DFT results

crystal  space group  theory  largest principal refractive index at 1550 nm
Ga3Mo2Se7  P-6  r²SCAN+rVV10 with the gap of HSE06, with independent particles  3.24